Ta2TeSe2 (Pm, #6) by DFT (PBEsol) (remark: doubtful: the cells may differ in a second way, such as a distortion that only some of them made, so their differences needn't come from the stated change) => energy relative to the composition-weighted average of Ta2Se3 and Ta2Te3 in their P21/m forms 2.877 meV/atom